DFT results

## ordered Zr0.5Ti0.5NbB4 (No. 65)
revTPSS results
remark: doubtful: it includes the strain energy of another functional's geometry
formation energy referenced to the P6/mmm phases of ZrNb3B8 and ZrTi3B8: -8.695 meV/atom